Calculated properties

HSE predicts that rocksaline MgWN2 has a calculated smallest valence-to-conduction band separation at the same k-point of 2.45 eV, a bandgap calculated with spin–orbit coupling (SOC) of 1.54 eV, a density of 10.23 g/cm³ and an E_hull (compound itself excluded from the hull) of -226 meV/atom.
r²SCAN+rVV10 predicts that the (107) SnGe9 surface (I-4m2) has a surface energy per unit area of 1.2 J m-2.
HSE06 with spin-orbit coupling predicts that BiTeS (C2/m) has a HSE06 band gap reduction due to spin-orbit coupling of 0.08 eV.
r²SCAN+rVV10 gives tetragonal inverse spinel magnesium orthostannate a V/N of 11 A^3/atom.
GGA-PBEsol predicts that CuCdSb (F-43m) has a magnetization M of 0.0 μB/atom.
GGA-PBEsol predicts that rock-salt TaC (Fm-3m) (face: (1 1 1), rich: C) has a (111) surface energy γ for the lowest-energy termination at the carbon-rich limit of 3.38 J m-2 and a (111) work function (most stable termination, C-rich limit) of 4.80 eV.
r²SCAN+rVV10 gives Cs2S4O13 (C2/c) a formation energy of -1.6 eV atom⁻¹.
r²SCAN gives KTiW3Si8N16 (P-6m2) a shear modulus of 56 GPa and a Young's modulus of 141 GPa.
r²SCAN gives the (001) Li7Ag32AuF40 surface (P1) (remark: may be polar) a surface energy per unit area of 0.4 J m-2.
r²SCAN gives lanthanum oxytelluride (La2O2Te) (I4/mmm) (face: (0 0 1), rich: Te) a (001) surface energy γ for the lowest-energy termination at the tellurium-rich limit of 0.71 J m-2.
r²SCAN+rVV10 predicts that Bi12Te17 (C2/m) (no spin) has a V/N of 43 A^3/atom.
vdW-DF-cx predicts that CsSnP3 (R-3m) has a formation energy of -0.3 eV atom⁻¹.